Simulation summary

| formula | symmetry | method | mean separation ⟨d⟩ between zinc and its 8 closest neighbors [Å] |
|---|---|---|---|
| Eu₂MgZnAl₆ intermetallic | C222 | DFT (PBEsol) | 2.802 |